Calculated properties

crystal & symmetry & system & theory & remark & result \\
\hline
diamond-cubic Ge & Fd-3m & Pd on Ge's site, at the measured lattice, charge 0, atom: Ge with 1 Pd at 2.38 Å and 3 Ge at 2.40 to 2.46 Å, 2.4 Å from the defect & PBEsol ΔSCF on r2SCAN geometries & such values missed their lab check; the ground state's spin is unsure; one k-point can split like atoms by about 0.3 eV; less sure, as charge may have moved towards the hole & Ge 2p core-electron binding energy shift (ΔCEBE) relative to the pristine lattice -0.63 eV \\
coherent Si$_{0.5}$Ge$_{0.5}$/Si(001) heterostructure with Si$_{0.5}$Ge$_{0.5}$ strained to the substrate & - & Ge atom (bonded to 1 Si at 2.43 Å and 2 Ge at 2.46 to 2.61 Å; 2.0 Å from the defect's centre; 4.9 Å into the Si0.5Ge0.5 from the interface) at a Si vacancy (charge -1; spin moment 1 μB; 3.5 Å into the Si0.5Ge0.5 from the interface) in a stack & PBEsol ΔSCF on HSE06 geometries & atoms' shifts narrowly missed their lab check; one small model of the interface; the mean of any spin-split line; includes a move of the unpaired electrons, which photoemission may not show & Ge 2p binding energy minus its average over interior sites of the Si$_{0.5}$Ge$_{0.5}$ without the defect -0.36 eV \\
GeO2 on Ge(001) & - & Ge atom (bonded to 4 O at 1.72 to 1.74 Å; 3.7 Å from the defect's centre; 3.1 Å into the amorphous GeO2 from the interface) at interstitial H (charge -1; 3.9 Å into the amorphous GeO2 from the interface) in a stack & PBEsol ΔSCF on HSE06 geometries & atoms' shifts narrowly missed their lab check; one small model of the interface; a bond of the stack has broken; includes this model's interface dipole & Ge 2p XPS chemical shift from the mean binding energy inside the defect-free germanium 1.70 eV; Ge 2p ΔBE (initial-state part, ref. mean BE inside the Ge without the defect) -0.04 eV; final-state relaxation part of the Ge 2p chemical shift vs. the average line inside defect-free germanium 1.74 eV \\
monoclinic ZrO2 & P21/c & Ge on Zr's site next to La on Zr's site, charge -1, atom: Ge with 6 O at 1.83 to 2.04 Å, part of the defect & PBEsol ΔSCF on r2SCAN geometries & such values missed their lab check & ΔE$_{B}$(Ge 2p) relative to Ge_Zr (q = 0) -0.24 eV \\